formula & symmetry & case & theory & remark & result \\
\hline
Cd2Sr & Imma, orthorhombic & (110) slab, 4.3 Å thick film & r2SCAN+D3(BJ)-ATM & - & WF 2.85 eV \\
8H-ZnS & - & Bi_{S} (site 1 of 4), 1-in-32 replacement & r2SCAN & - & energy of substitution 3.97 eV \\
In3Pt2La3 & P-62m, hexagonal & Va_{La}[0], 24-atom supercell & HISS & - & density of electronic states g(E) within roughly 0.4 eV on either side of the Fermi level 0.551 states/eV per atom \\
Al2Pt2Ba & Cmme, orthorhombic & Sn_{Al} (4-fold site), 1-in-12 replacement & r2SCAN & - & energy of substitution 0.31 eV \\
Ni8N & Fm-3m & (111) surface, 8.2 Å film & HSE06 & doubtful: the cells may be in different spin or electronic states, so their differences needn't come from the stated change & WF 4.37 eV \\
Ag5La & P6/mmm, hexagonal & Mg_{Ag} (6-fold site), 1-in-30 replacement & HSE06 & - & density of electronic states g(E) within roughly 0.4 eV on either side of the Fermi level 0.502 states/eV per atom \\
LiO & Pnma & (001) surface, 9.2 Å film & PBEsol & - & surface energy γ 0.96 J/m² \\
In2BPAs2 & Imm2, orthorhombic & - & SevenNet-0 (machine-learned potential) & doubtful: it relaxed to a cell whose proportions differ from the given one's by over 8% & volume per atom 22.2 Å³/atom \\
Pt2BaP2 & I4/mmm, tetragonal & Va_{Ba}[0], 25-atom supercell & LDA & - & density of electronic states g(E) within roughly 0.4 eV on either side of the Fermi level 0.362 states/eV per atom \\
AlAgMg6 & I4/mmm, tetragonal & (100) slab, 11.2 Å thick film & r2SCAN & - & density of electronic states g(E) within roughly 0.2 eV on either side of the Fermi level 0.381 states/eV per atom \\
NiScMg & P31m, trigonal & - & r2SCAN+rVV10 & - & density of electronic states g(E) within roughly 0.4 eV on either side of the Fermi level 0.782 states/eV per atom \\
Mg3Ca & P6_3/mmc, hexagonal & (10-10) slab, 11.7 Å thick film & r2SCAN & doubtful & density of electronic states g(E) within roughly 0.2 eV on either side of the Fermi level 0.591 states/eV per atom \\